r2SCAN molecular dynamics run on hydrogen-terminated silicon (111) surface (one H per topmost atom) after uptake of 3.5 HCl per square nanometer, recoil ejection of Cl from the surface, chlorine at the very top of the slab, attached through 1 Cl–Si bond, recoiling perpendicularly outward, 0 K, 1.15 nm² cell (remark: not checked against measurements) finished: outward kinetic energy left to the Cl3Si once it has escaped (estimated after a recoil of 4.271 eV) = 0.13 eV, outward kinetic energy left to the Cl3Si once it has escaped (estimated after a recoil of 4.506 eV) = 0.26 eV, outward kinetic energy left to the Cl3Si once it has escaped (estimated after a recoil of 5.015 eV) = 0.42 eV, outward kinetic energy left to the Cl3Si once it has escaped (estimated after a recoil of 5.582 eV) = 0.48 eV, outward kinetic energy left to the Cl3Si once it has escaped (estimated after a recoil of 6.107 eV) = 0.61 eV, outward kinetic energy left to the Cl3Si once it has escaped (estimated after a recoil of 6.443 eV) = 0.37 eV